First-principles data

We ran GGA-PBEsol on K_Cs^{0} in CsK2O2Rh [I4/mmm, #139] (supercell of 30 atoms) and found that its total magnetic moment per cell is 10 μB and its largest on-site spin moment is 1.091 μB. We ran GGA-PBEsol on V_In^{0} (site 1 of 2) in Cl6In2RbSc [R3, #146] (supercell of 30 atoms) (remark: doubtful) and found that its total magnetic moment per cell is 1 μB and its largest on-site spin moment is 0.341 μB. When Se substituting for Cl (4-fold site) in MgH2OCl2 [Pnma] (12.5% Se) is calculated with DFT-LDA (remark: doubtful: the moment doesn't fit the electron count, so bands are partly filled on this k-mesh), the total magnetic moment per cell is 0.667 μB and the largest on-site spin moment is 0.275 μB. When Sn_i^{0} in S6SnTiZr [P3m1, #156] (supercell of 36 atoms) is calculated with HSE06+D3(BJ) (remark: doubtful), the total magnetic moment per cell is 0.500 μB and the largest on-site spin moment is 0.065 μB. We ran optB88-vdW on Ta_Ti in Ca4N4Ti [P-1, #2] (1/4 substitution) (remark: doubtful) and found that its total magnetic moment per cell is 0.039 μB and its largest on-site spin moment is 0.006 μB. When I_Ca^{0} in CaCdI4 [C2/m, #12] (supercell of 36 atoms) is calculated with r2SCAN+D4, the total magnetic moment per cell is 3 μB and the largest on-site spin moment is 1.160 μB. When Mg_V in SeV [Cmcm, #63] (1/16 substitution) is calculated with r²SCAN, the total magnetic moment per cell is 3 μB and the largest on-site spin moment is 2.540 μB. When Te_Co^{0} in CoGeTe [Pbca, #61] (supercell of 24 atoms) is calculated with r²SCAN (remark: doubtful: the moment doesn't fit the electron count, so bands are partly filled on this k-mesh), the total magnetic moment per cell is 0.777 μB and the largest on-site spin moment is 0.288 μB.